Calculated properties

formula; space group; method; result
PbCu2GeSe4; I-4, No. 82; RPBE; volume per atom 28.3 Å³/atom
GaIn2Sb3; Cc, No. 9; DFT (PBE); bulk elastic modulus 39 GPa